DFT results

Compound & Symmetry & System & Functional & Remark & Result \\
\hline
CuNiLa2Ge2 & P-6m2, No. 187 & lutetium-on-lanthanum substitution, 1 out of 8 & HSE & - & electronic DOS in a window of about ±0.4 eV centered on the Fermi energy 0.440 states/eV per atom \\
Pd2ZrLaSb2(10-10) surface & P-3m1, No. 164 & 7.9 Å thick film & r2SCAN+SOC & - & E_surf 1.2 J/m² \\
Al2CuIr2CrZr2 & P-4m2, No. 115 & manganese-on-iridium substitution (site 2 of 2), 1 out of 8 & r²SCAN & doubtful & substitution energy 2.2 eV \\
VSe2H & - & neutral Se vacancy in a sheet, 48-atom cell & TASK & - & VBM depth below vacuum 5.3 eV \\
Al6AsP5 & R3 & - & HSE & - & theoretical energy gap 2.6 eV \\
ordered Mg7In0.5Ga0.5 & P4/mmm, No. 123 & neutral nitrogen interstitial, 64 atoms/cell & r2SCAN+SOC & doubtful & electronic DOS in a window of about ±0.4 eV centered on the Fermi energy 0.344 states/eV per atom \\
InSc2MgN & P4/mmm, No. 123 & neutral hydrogen interstitial, 30 atoms/cell & HSE & - & electronic DOS in a window of about ±0.4 eV centered on the Fermi energy 0.174 states/eV per atom \\
CdPb3S4(100) surface & Imm2, No. 44 & 4.1 Å thick film & optB88-vdW & - & E_surf 0.3 J/m² \\
CuPdSc & Cmcm, No. 63 & neutral vacancy on the palladium sublattice, 36 atoms/cell & GGA-PBEsol & - & electronic DOS in a window of about ±0.4 eV centered on the Fermi energy 0.678 states/eV per atom \\
HfCu2Tl2S4(010) surface & C2/m, No. 12 & 7.4 Å thick film & GGA-PBEsol & - & E_surf 0.5 J/m² \\
SrAuSbTe3 & P21/m & (010) surface, 8.8 Å film & HSE & - & average nearest-neighbor distance 2.826 angstrom; film thickness t from the outermost nuclear positions 7.879 angstrom; minimum interatomic distance 2.634 angstrom \\
Co4Fe & - & (0001)-oriented slab, approximately 8 Å thick, {111} in cubic notation & WC & - & magnetization M 2.0 μB per atom \\
barium metavanadate(010) surface & C2/m, No. 12 & 5.6 Å thick film & HISS & - & theoretical direct gap Eg,dir 5.423 eV \\
ZnCu4Ca2Ge3 & P-4m2, No. 115 & aluminum-on-zinc substitution, 1 out of 4 & r²SCAN & - & substitution energy -0.3 eV \\
MgBa & - & (101)-oriented slab, slab thickness of about 12 Å & vdW-DF-cx & - & WF 2.6 eV \\
SnTa2O6 & C2/m, No. 12 & - & HSE & - & a 10.02 angstrom; b-axis length 3.850 angstrom; c-axis length 7.523 angstrom; volumetric mass density 7.292 g/cm³; average nearest-neighbor distance 1.945 angstrom; conventional-cell β 115.2 degrees \\